Simulation summary

SrCdSi (space group I-4m2, #119), in the SrAgSi lattice by r²SCAN -> N(E) within ~0.2 eV of E_F 0.432 states/eV per atom, direction-averaged Drude plasma frequency 2.895 eV, basal-plane Drude plasma energy ħω_p 3.318 eV, c-axis Drude plasma frequency 1.765 eV, directionally averaged resistivity–mean free path product 27.33 10⁻¹⁶ Ω m², ρ_0λ within the basal plane 20.84 10⁻¹⁶ Ω m²
SrLaNi2N2 (space group P-4m2, #115) by DFT-LDA -> N(E) within ~0.2 eV of E_F 0.587 states/eV per atom, largest atomic spin magnetic moment 0.000 μ_B
CuO (space group P42/mmc), +2.4% uniaxial strain along [001] by OFR2 -> N(E) within ~0.2 eV of E_F 0.552 states/eV per atom, ⟨v_F⟩ 3.020 10⁵ m/s
Ga2AlNAs2 (space group P3m1, #156), in the In2AlNAs2 lattice by GGA-PBEsol -> N(E) within ~0.2 eV of E_F 0.126 states/eV per atom
Ba3LaO4 (space group C2/m) by GGA-PBEsol -> N(E) within ~0.2 eV of E_F 0.220 states/eV per atom, G_H 43.84 GPa, VRH-averaged elastic modulus E 112.5 GPa, Poisson's ratio ν_H in the Hill approximation 0.282, longitudinal sound velocity v_l (polycrystalline) 4.679 km/s, v_t (polycrystal) 2.576 km/s
TiCo2Ge (space group Fm-3m), on the lattice of TiCo2Si by GGA-PBEsol -> N(E) within ~0.2 eV of E_F 0.502 states/eV per atom, ⟨v_F⟩ 2.317 10⁵ m/s, DOS spin polarization near E_F 4.59 %, largest atomic spin magnetic moment 0.969 μ_B
Cd2Zr2Zn (space group I4/mmm) by r2SCAN+rVV10 -> N(E) within ~0.2 eV of E_F 0.670 states/eV per atom
WPd3 (space group I4/mmm) by GGA-PBEsol -> N(E) within ~0.2 eV of E_F 0.654 states/eV per atom, ⟨v_F⟩ 3.932 10⁵ m/s
MoSi2-type Au2Al, (001) in-plane biaxial strain of +0.5% by r²SCAN -> N(E) within ~0.2 eV of E_F 0.230 states/eV per atom, ⟨v_F⟩ 12.16 10⁵ m/s, energy difference ΔE with respect to the unstrained lattice 0.393 meV per atom, mean biaxial stress (tension positive) 0.697 GPa
TiPt4Al (space group Cmmm, #65) by r2SCAN+SOC -> N(E) within ~0.2 eV of E_F 0.421 states/eV per atom
Zr5CN4 (space group P-6m2) by r²SCAN -> N(E) within ~0.2 eV of E_F 0.574 states/eV per atom
ZrVW2 (space group P4/mmm), on the lattice of NbVW2 by LAK -> N(E) within ~0.2 eV of E_F 1.177 states/eV per atom, ⟨v_F⟩ 4.456 10⁵ m/s
YHfCu2 (space group P4/mmm, #123), in the YHfZn2 lattice by r2SCAN+SOC -> N(E) within ~0.2 eV of E_F 0.915 states/eV per atom, ⟨v_F⟩ 2.935 10⁵ m/s
HfTiPd2W2 (space group Imm2, #44), under uniaxial strain of +2.25% in the [010] direction, other dimensions fixed by GGA-PBEsol -> N(E) within ~0.2 eV of E_F 1.131 states/eV per atom, energy difference ΔE with respect to the unstrained lattice 8.879 meV per atom, uniaxial stress (+ tensile, − compressive) 7.002 GPa
ZrPt2S2Se4 (space group P3m1, #156), shear strain of +1.5% between the [11-20] and [1-100] directions by r2SCAN+rVV10 -> N(E) within ~0.2 eV of E_F 0.103 states/eV per atom, energy difference ΔE with respect to the unstrained lattice 0.870 meV per atom, shear stress component 0.857 GPa
SrMgAl4 (space group P6/mmm), +2% uniaxial strain along [11-20], other dimensions held by GGA-PBEsol -> N(E) within ~0.2 eV of E_F 0.522 states/eV per atom
cuprous fluoride (CuF) (space group I4/mmm, #139) by r2SCAN+rVV10 -> N(E) within ~0.2 eV of E_F 0.460 states/eV per atom, ⟨v_F⟩ 1.980 10⁵ m/s, DOS spin polarization near E_F -59.27 %, largest atomic spin magnetic moment 0.073 μ_B
Ba2MgIn3 (space group Cm, #8), (001) in-plane biaxial strain of +1.5% by HISS -> N(E) within ~0.2 eV of E_F 0.412 states/eV per atom, energy difference ΔE with respect to the unstrained lattice 3.451 meV per atom, mean biaxial stress (tension positive) 1.056 GPa
TaAuZn2 (space group Fm-3m) by r²SCAN -> N(E) within ~0.2 eV of E_F 0.624 states/eV per atom, ⟨v_F⟩ 3.423 10⁵ m/s, direction-averaged Drude plasma frequency 4.055 eV, directionally averaged resistivity–mean free path product 13.90 10⁻¹⁶ Ω m²
BaScMg2In2 (space group P-3m1, #164) by HSE -> N(E) within ~0.2 eV of E_F 0.526 states/eV per atom, G_H 27.14 GPa, VRH-averaged elastic modulus E 65.90 GPa, C11 87.67 GPa, C12 29.13 GPa, C13 13.79 GPa
TaNbSb2 (space group Pmm2, #25) by GGA-PBEsol -> N(E) within ~0.2 eV of E_F 0.241 states/eV per atom, G_H 64.93 GPa, VRH-averaged elastic modulus E 169.3 GPa, Poisson's ratio ν_H in the Hill approximation 0.304, longitudinal sound velocity v_l (polycrystalline) 4.711 km/s, v_t (polycrystal) 2.500 km/s
WPtNi (space group P4/nmm, #129) by optB88-vdW+SOC -> N(E) within ~0.2 eV of E_F 1.130 states/eV per atom, largest atomic spin magnetic moment 0.475 μ_B, max. abs. orbital moment on a single atom 0.035 μ_B
ThCr2Si2-type SmIr2Si2 by HSE -> N(E) within ~0.2 eV of E_F 0.426 states/eV per atom, DOS spin polarization near E_F 46.94 %, largest atomic spin magnetic moment 5.735 μ_B
ZrRuSi2 (space group R-3m, #166) by DFT-LDA -> N(E) within ~0.2 eV of E_F 0.421 states/eV per atom, ⟨v_F⟩ 4.364 10⁵ m/s
CoNiCuAl3 (space group P3m1, #156), (11-20)-plane biaxial strain: +1.6%, cell clamped out of plane by GGA-PBEsol -> N(E) within ~0.2 eV of E_F 0.427 states/eV per atom, direction-averaged Drude plasma frequency 4.882 eV, directionally averaged resistivity–mean free path product 11.82 10⁻¹⁶ Ω m², energy difference ΔE with respect to the unstrained lattice 7.152 meV per atom, mean biaxial stress (tension positive) 5.735 GPa
Cu2Si (space group Fm-3m, #225) by HSE -> N(E) within ~0.2 eV of E_F 0.309 states/eV per atom, ⟨v_F⟩ 12.83 10⁵ m/s
NaRhGa (space group P4/nmm, #129) by HSE -> N(E) within ~0.2 eV of E_F 0.197 states/eV per atom, G_H 16.72 GPa, VRH-averaged elastic modulus E 42.95 GPa, C11 101.3 GPa, C12 23.68 GPa, C13 13.27 GPa
LaHgBiO (space group P4/nmm) by r2SCAN+rVV10 -> N(E) within ~0.2 eV of E_F 0.138 states/eV per atom
CaNiMnGe2 (space group I-4m2, #119) by GGA-PBEsol -> N(E) within ~0.2 eV of E_F 0.744 states/eV per atom, DOS spin polarization near E_F -1.58 %, G_H 45.35 GPa, VRH-averaged elastic modulus E 115.0 GPa, C11 135.9 GPa, C12 28.38 GPa
CaBi (space group P63/mmc, #194), (0001) in-plane biaxial strain of +0.8% by r2SCAN+SOC -> N(E) within ~0.2 eV of E_F 0.319 states/eV per atom, ⟨v_F⟩ 7.617 10⁵ m/s, mean biaxial stress (tension positive) 0.626 GPa
Ta2PtCu3 (space group R-3m, #166) by BEEF-vdW -> N(E) within ~0.2 eV of E_F 1.110 states/eV per atom
ScCdNi4 (space group F-43m), +2% uniaxial strain along [001], other dimensions held by r²SCAN -> N(E) within ~0.2 eV of E_F 0.644 states/eV per atom, energy difference ΔE with respect to the unstrained lattice 3.897 meV per atom, uniaxial stress (+ tensile, − compressive) 4.602 GPa